Calculated properties

Within r2SCAN, FeRh6Pt5 [No. 71] is found to have a plasma energy of 3.51 eV, a root mean square (RMS) electron velocity on the Fermi surface of 2.32 ×10⁵ m/s, a ρλ of 10.4 ×10⁻¹⁶ Ω m², a lowest plasma frequency ωp of 3.22 eV, a largest principal value of ωp of 3.77 eV and a resistivity × MFP along the best axis of 9.06 ×10⁻¹⁶ Ω m².